Task: estimate the HSE06 ΔSCF on r2SCAN+rVV10 geometries result for a C atom (bonded to H and 2 C; one of 5 alike) of intact adsorbed SiPh(OMe)3 on dried amorphous SiO2, with strained, exposed Si and 1.4 free OH per nm² (coverage 0.69 per nm²) (remark: its lab check passed, but had no case like this; one small patch, and a learned potential made the glass; the surface is metastable, as it has a lower form; at best metastable, as a reacted form is lower).
Answer: core-level C 1s binding energy (from the vacuum level of the adsorbate-free surface, calibrated to one measured line) 290.95 eV